Computed values

polar orthorhombic (Pca21) Hf0.75Zr0.25O2 with Mg on 3.12% of the cation sites and compensating vacancies on 1.56% of the O sites, stress-free, one quasi-random Hf23Zr8MgO63 cell, uniform polarization reversal with the polar and spacer layers swapping roles
functional: r2SCAN+rVV10
remark: not checked against measurements; another path to the same state is lower
switching barrier Eb: 100.5 meV per formula unit

α-cristobalite SiO2(101) with 4.9 single silanols per nm², reaction O-Ni(C5H5)* + H2 → O-NiH* + CpH (co-reactant's ligand exchange; following O-H* + NiCp2 → O-Ni(C5H5)* + CpH; the grafted Ni is bonded to one O of the surface), 1.63 nm² cell
functional: ωB97M-V//r2SCAN+rVV10
remark: not checked against measurements
binding energy before reaction (negative if bound): -0.09 eV
E(separated products) − E(separated reactants): 1.37 eV
overall reaction energy at the best site found, separated reactants to separated products: 1.31 eV
product-complex energy relative to the separated reactants (products adsorbed, not yet desorbed): 0.40 eV
energy of desorption of the gaseous product: 0.98 eV

reaction Rh(CH2CHCHCH2)(Cp)* → Rh(CH2CHCHCH2)* + (Cp)* on Rh(211) precovered with 11.2 H per nm², simulation cell of 1.78 nm² in the surface plane
functional: rev-vdW-DF2
rhodium-carbon distance in the activated complex (bond being broken): 2.52 Å
absolute value of the transition-state imaginary frequency, frozen slab: 39 cm^-1
net atomic Bader charges summed over the adsorbate in the transition state: -0.08 e
zero-point energy contribution to the forward activation barrier: -0.04 eV

polar orthorhombic (Pca21) ZrO2 with Y on 6.25% of the cation sites and V on 6.25% of the cation sites, stress-free, one quasi-random Zr28Y2V2O64 cell, single domain, axis 1 the long one and 3 along the polarization as counted from fluorite
functional: PBEsol
remark: not checked against measurements
piezoelectric constant e31: -1.46 C m⁻²
piezoelectric constant e32: -1.87 C m⁻²
piezoelectric constant e15: 0.44 C m⁻²
piezoelectric constant e24: 0.85 C m⁻²

polar orthorhombic (Pca21) Hf0.5Zr0.5O2 with Y on 6.25% of the cation sites and Ta on 6.25% of the cation sites, in-plane cell vectors of the polar phase's (001) plane scaled by 0% biaxial strain, own orientation of lowest energy, one special quasi-random Hf14Zr14Y2Ta2O64 cell
functional: r2SCAN
remark: not checked against measurements
pseudocubic lattice parameter, shortest axis: 5.061 Å
second-longest pseudocubic lattice parameter: 5.089 Å
long-axis lattice parameter of the pseudocubic cell: 5.273 Å

(0001)-oriented wurtzite Ga0.67Sc0.33N between shorted (111)-oriented rhodium electrodes, film: 8 cation layers, single domain, alloy ordering: zigzag minority-cation chains, electrodes: FCC Rh strained to film, interfaces: abrupt
functional: RPBE on r2SCAN+rVV10 geometries
remark: not checked against measurements
out-of-plane electric field Ez inside the film (negative if antiparallel to P): 1.5 MV/cm

cubic Cu (space group Fm-3m), pair of substitutional Ni and F atoms on the Cu sublattice, 108-site supercell, pair separation 4.33 Å, ideal site separation 4.37 Å, 1 common host neighbor
functional: r2SCAN
change in relaxation volume upon pair formation: 0.1 Å³
max. displacement of a matrix atom: 0.07 Å
QTAIM atomic charge q(Ni): -0.06 e
closest Ni-Cu contact: 2.49 Å
Ni off-site displacement: 0.01 Å
QTAIM atomic charge q(F): -0.75 e

the aqueous cleavage of the Si-O bond of SiF-O at a corner of the cube Si8O12, whose other corners bear H (a cluster model of SiO2) by H3PO4, 3 further explicit waters, etchant at 1 mol/L, associative path
functional: PBE0-D3(BJ)/SMD//B3LYP-D4
remark: this method missed its lab check
Gibbs free energy of the intermediate (adduct) relative to the separated reactants at 25 °C: 52.5 kJ/mol
Gibbs free energy of TS2 (Si–O bond cleavage with 2 H transfers) relative to the separated reactants at 25 °C: 67.1 kJ/mol

polar orthorhombic (Pca21) Hf0.5Zr0.5O2 with Al on 6.25% of the cation sites and W on 3.12% of the cation sites, stress-free, one quasi-random Zr15Hf14Al2WO64 cell
functional: r2SCAN+rVV10
effective coordination number (ECN) of W: 5.7
mean bond length at W sites: 1.936 Å

H-covered diamond(111), neutral N atom on C's site, 0.88 nm² cell
functional: r2SCAN+rVV10
remark: a carrier lies partly on the slab's underside; a state is metallic, and so sensitive to the k-mesh; charges from the smooth valence density
Bader charge of the N atom (in the top atomic layer): -1.03 e
Bader charge of the N atom (in the fourth atomic layer): -0.91 e
Bader charge of the N atom (in the eighth atomic layer): -0.90 e

amorphous HfO2 surface with 6.7 OH groups per nm², band of the Hf-O stretch of OH bonded to two Hf (one mode per cell) at the reacting site after the step O-H* + HfCl4 → O-HfCl3* + HCl, lateral cell size 1.2 nm²
functional: PBEsol
remark: not checked against measurements; one small patch, and a learned potential made the glass; the product may have lower forms; less sure, as it couples to atoms that were held; rough, from few k-points
sum of the two in-plane components of the infrared intensity per cell: 27 km/mol

individual Ti atom on an uncovered NiAl(110) substrate
functional: transition-state theory on r2SCAN+rVV10
remark: this method missed its lab check on barriers
single-path hopping rate in the second most favourable direction at 25 °C: 25 s⁻¹
single-path hopping rate in the second most favourable direction at 100 °C: 4300 s⁻¹
single-path hopping rate in the second most favourable direction at 250 °C: 1.5e+06 s⁻¹
single-path hopping rate in the second most favourable direction at 400 °C: 3.8e+07 s⁻¹

rutile SnO2 (space group P4_2/mnm), complex of a substitutional F impurity at the O site and a substitutional N impurity at the O site (F_O–N_O), charge +1, spin 1/2, about C2v symmetry, nucleus: Sn with 5 O at 2.03 to 2.07 Å and 1 N at 2.15 Å, 2.15 Å from the atom with the most spin
functional: PBEsol on HSE06 geometries
Voronoi atomic spin population ρ: -0.004 electrons

amorphous Ga-Zn-O with Ga:Zn = 5:1, Zn atom (bonded to 4 O; 2.42 Å from the defect) at an O vacancy holding one H (charge +1; as H on metal; the missing O was bonded to 2 Ga and 1 Zn; nearest metals Ga at 1.8 Å, Ga at 2.2 Å, Zn at 2.4 Å, Ga at 2.9 Å and Ga at 3.1 Å)
functional: HSE06 on r2SCAN geometries
remark: such values missed their lab check; a learned potential made the glass
QCC C_Q for Zn-67: 40.2 MHz

a free-standing (110) film of 8 cation layers cut from monoclinic (P21/c) Hf0.5Zr0.5O2, Hf and Zr in alternate planes, with 3 NH3 taken up on each face per 38 Å² cell
functional: r2SCAN on r2SCAN+rVV10 geometries
remark: not checked against measurements
specific surface energy (mean of both faces, relative to the crystal and free NH3 at 0 K): 0.31 J/m^2
energy measured from the monoclinic (P21/c) bulk and a reservoir of free NH3 at 0 K: 93.3 meV per cation
relative energy of the parent bulk polymorph, referenced to bulk monoclinic P21/c: 0.3 meV per cation
adsorption energy per NH3 relative to the bare film (negative if favorable): -1.004 eV

Nb(CH3)3Cl2/Si-terminated NbSi2(10-12) with an I precoverage of 5.2 nm⁻², simulation cell of 1.53 nm² in the surface plane
functional: rev-vdW-DF2
remark: this method missed its lab check on clean surfaces
energy of adsorption (negative = exothermic): -0.65 eV

amorphous indium gallium zinc oxide with an atomic ratio of In:Ga:Zn = 2:1:3, O atom (bonded to 2 In and 1 Zn; 3.28 Å from the defect) at interstitial H (charge +1; as a hydroxyl; nearest metals In at 2.6 Å, Ga at 2.6 Å, In at 2.7 Å, In at 3.1 Å and In at 3.2 Å)
functional: r2SCAN
remark: such values missed their lab check; a learned potential made the glass; includes a lasting rearrangement of the glass
NQCC C_Q for ¹⁷O: 4.84 MHz
electric field gradient asymmetry parameter: 0.66

monoclinic (P21/c) ZrO2 with La on 6.25% of cation sites and Cl on 3.12% of anion sites, fully relaxed Zr30La2O62Cl2 supercell, one special quasi-random structure
functional: r2SCAN+rVV10
remark: not checked against measurements
bulk modulus (Voigt–Reuss–Hill average): 162 GPa
isotropic aggregate shear modulus, (GV + GR)/2: 87 GPa

Mo grown on Mo(110) by thermal ALD with MoCp2Cl2 as the precursor and SiH4 as the co-reactant, doses: 10 Pa for 2 s then 100 Pa for 10 s, with 5 s purges
functional: a mean-field microkinetic model on rev-vdW-DF2 (worse than guessing on published processes)
remark: this model missed its lab check; the precursor already loosens a ligand as it lands; the model has no sink for the precursor's carbon, so any that stays limits growth; no growth of Mo, with solid Si favoured; that may be false, as this functional puts deposition too far uphill
net Mo loading per cycle at T = 100 °C: 0.00 atoms/nm²
net Mo loading per cycle at T = 200 °C: 0.00 atoms/nm²
net Mo loading per cycle at T = 300 °C: 0.00 atoms/nm²
net Mo loading per cycle at T = 400 °C: 0.00 atoms/nm²

amorphous In-Ga-Zn oxide (In:Ga:Zn = 5:1:6), nearest metal to an H on metal at interstitial H (charge -1)
functional: r2SCAN
remark: such values missed their lab check; a learned potential made the glass; some sites include a lasting rearrangement of the glass; most sites probably have a lower form
magnitude of the ⁶⁷Zn quadrupole coupling constant C_Q, averaged over 18 sites where the metal is Zn: 19.8 MHz
smallest absolute ⁶⁷Zn quadrupole coupling constant C_Q among 18 sites occupied by Zn: 9.2 MHz
maximum absolute nuclear quadrupole coupling constant C_Q of zinc-67 among 18 sites where that atom is zinc: 29.4 MHz
spread (1 s.d.) in the absolute value of the nuclear quadrupole coupling constant C_Q of ⁶⁷Zn among 18 sites where the atom is zinc: 6.5 MHz
size of the quadrupole coupling C_Q of ⁶⁷Zn, mean over the 14 sites where it's bonded to 3 O and 1 H: 20.6 MHz
size of the quadrupole coupling C_Q of ⁶⁷Zn, mean over the 4 sites where it's bonded to 4 O and 1 H: 16.9 MHz

Si (space group Fd-3m), N on Si's site at the perfect screw dislocation, Burgers vector 1/2⟨110⟩, line along ⟨110⟩, core structure: glide set, reconstructed with a double period, one defect per 15.4 Å of line
functional: HSE06 on r2SCAN geometries
remark: the same calculation in r2SCAN missed its lab check; the clean core has a lower form, which was corrected for
dislocation binding energy for a Fermi level 0.22 eV above the valence band maximum, positive if attractive: 1.41 eV
dislocation binding energy for a Fermi level 0.95 eV above the valence band maximum, positive if attractive: 1.58 eV

the reaction Si(CH3)(N(CH3)2)* → SiN(CH3)2* + CH3* on W(110)
functional: r2SCAN+rVV10//rev-vdW-DF2
remark: the same calculation in rev-vdW-DF2 missed its lab check
activation barrier relative to the adsorbed reactant: 1.04 eV

first transition state of Ga-As bond breaking in the aqueous etching of GaAs by HBr (modeled with the GaCl2(H2O)-AsH2 cluster), 3 further explicit waters, etchant at 1 mol/L, its parts already together, a path on which the metal first binds the new group; at this point: Ga-Br forms, Ga-O breaks and H transfer
functional: B3LYP-D4/C-PCM
Ga–As(leaving group) distance: 2.442 Å
imag. freq. (abs. value): 42 cm^-1
r(Ga–Br, forming): 2.636 Å
angle between the forming bond and the leaving-group bond: 99 °

(O2)_i in amorphous In–Ga–Zn–O (In:Ga:Zn = 5:1:3)
functional: HSE06
remark: a learned potential made the glass; not checked against measurements, and a related check on crystals missed
σ(U) over sites next to voids: 0.31 eV

MoCl5 adsorbed on the bare (110) facet of Ta, coverage 0.81 per nm², reacted: split into Mo (on Ta) and 5 × Cl (on Ta), 5 Mo-Cl bonds opened
functional: rev-vdW-DF2
remark: the same calculation in r2SCAN+rVV10 missed its lab check; other products may be lower
reactive adsorption energy relative to the gas-phase molecule (negative = exothermic): -9.75 eV

hydroxylated α-Al2O3(0001), with 15.3 bridging OH per nm², Ga atom (bonded to 3 N, and to O of the surface) of intact adsorbed Ga(NMe2)3, coverage 0.73 per nm²
functional: HSE06 ΔSCF on r2SCAN+rVV10 geometries
remark: not checked against measurements
core-level Ga 2p3/2 binding-energy shift (relative to Ga bonded to 3 N in gaseous Ga(NMe2)3): -1.08 eV

interstitial H in amorphous In-Ga-Mg-O with an In:Ga:Mg atomic ratio of 1:1:1, structure 1, 154 atoms per cell
functional: HISS + transition-state theory with r2SCAN prefactors
remark: a learned potential made the glass; the activation energy is too high, to judge by measurements on In-Ga-Zn oxides; corrected for the glass's own relaxation
defect diffusivity at 100 °C in charge state +1, as log10(D in cm²/s): -22.3
defect diffusivity at 200 °C in charge state +1, as log10(D in cm²/s): -17.6
defect diffusivity at 300 °C in charge state +1, as log10(D in cm²/s): -14.6
defect diffusivity at 400 °C in charge state +1, as log10(D in cm²/s): -12.5

tetragonal CuAl2 (space group I4/mcm), random distribution of Ag on the Al sublattice, 18% of Al sites, equivalent to 11.9 per 100 total lattice sites
functional: LDA on PBEsol geometries
DOS at EF: 0.34 states/(eV atom)

Nb substituting for one Ru atom at a depth of 3.0 Å in Ru(10-10)
functional: BEEF-vdW on rescaled rev-vdW-DF2 geometries
remark: the same calculation in rev-vdW-DF2 missed its lab check on pure metals
substitution energy of Nb for Ru relative to bulk Nb and bulk Ru: -0.87 eV
segregation energy ΔE_seg referenced to a like site 4.6 Å beneath the surface (negative values favour this site): -0.25 eV

the reaction Ir(MeCp)(chd)* → Ir(cyclo[CH2CHCHCHCHCH])(MeCp)* + H* on Ir(211) precovered with 7.7 NH per nm², 1.82 nm² cell, chd: 1,3-cyclohexadiene
functional: harmonic transition-state theory on RPBE//rev-vdW-DF2
remark: the barrier may be far too high, as the path may not begin at the reactant's lowest pose; the barrier may be too low, as DFT didn't follow the whole path; DFT didn't follow the whole path; may be too fast, as any rise to the separated fragments isn't counted
log10 of the reactive sticking probability at 300 °C, assuming no blocking by the layer: -30.5

reaction 59/6 NiAl(s) + Ni(dmap)2(g) → 13/6 Ni5Al3(s) + 2/3 Al2O3(s) + 2 AlN(s) + 4 C(s) + 6 CH4(g), dmap: 1-dimethylamino-2-propoxide
functional: optB88-vdW//rev-vdW-DF2
remark: this method missed its lab check, putting depositions too far uphill
reaction energy without zero-point or thermal corrections: -14.14 eV
free energy change of the reaction at 200 °C, 1 bar of each gas: -17.61 eV
free energy change of the reaction at 300 °C, 1 bar of each gas: -18.21 eV
free energy change of the reaction at 400 °C, 1 bar of each gas: -18.80 eV

hexagonal AuSn (space group P6_3/mmc), NiAs-type crystal, [-12-10] shear loading on (10-10), cell otherwise free to relax
functional: RPBE
remark: the structure may change to another form before the highest stress
shear component of the Cauchy stress at an imposed shear strain of 22.8%: 1.80 GPa
shear component of the Cauchy stress at an imposed shear strain of 24.5%: 1.84 GPa
shear component of the Cauchy stress at an imposed shear strain of 28%: 2.05 GPa